Calculated properties

(2×2) oxygen-covered Ru(0001) surface (¼ ML in threefold hcp sites), tricarbonyl(trimethylenemethane)ruthenium adsorbed on a full inhibitor layer of aniline (bound by aniline → C6H6N* + ½ H2; 4.0 per nm²), less one molecule per cell,, 1.76 nm² supercell by r2SCAN+rVV10 => shortest distance from the molecule's C to the surface's O 2.86 Å, vertical distance of the precursor's Ru above the undisturbed layer's highest heavy atom 0.0 Å, net Bader charge of the adsorbed molecule -0.04 e